Simulation summary

PBEsol gives I6K3Lu (space group Fm-3m) an electron effective mass m* of 0.37 m0.
r2SCAN gives a sheet of In2TeSe (-1% biaxial strain in its plane) an electron effective mass m* of 0.46 m0.
r2SCAN predicts that YAl3O6 (space group C2/m) (-2.4% biaxial strain in the (001) plane) has an electron effective mass m* of 0.43 m0.
optB88-vdW gives ScInN2 (space group R-3m) (+1.5% uniaxial strain along [0001]) (remark: doubtful) an electron effective mass m* of 0.70 m0.
PBEsol predicts that Al3Ga5N8 (space group Cm) (under uniaxial strain of -1% in the [001] direction) has an electron effective mass m* of 0.22 m0.
LDA gives ZnSiN2 (zinc silicon nitride) (space group R3m) (remark: doubtful) an electron effective mass m* of 0.44 m0.
PBEsol predicts that AlCu2InTe4 (space group I-4) (under uniaxial strain of +1.2% in the [110] direction) has an electron effective mass m* of 0.06 m0.
PBE predicts that Au3KS2 (space group C2/m) (uniaxial ε_[001] = +2.25%, ε⊥ = 0) (remark: doubtful: it relaxed to a cell whose proportions differ from the given one's by over 8%) has an electron effective mass m* of 0.37 m0.